Calculated properties

rev-vdW-DF2 gives the band of the antisymmetric C-H stretch of CH3 bonded to O (2 modes per cell) at the reacting site after the step O-H* + SiMe3(OMe) → O-SiMe2(OMe)* + CH4 on amorphous SiO2 surface model (OH coverage = 4.1 nm⁻²) (supercell cross-section 1.5 nm²) (remark: not checked against measurements; one small patch, and a learned potential made the glass; the product may have lower forms) a surface-normal component of the infrared intensity per cell of 14 km/mol.